Calculated properties

1. NiBi4 (P4/nbm), (100) surface, 9.7 Å film: r²SCAN (remark: doubtful) surface energy 0.4 J/m2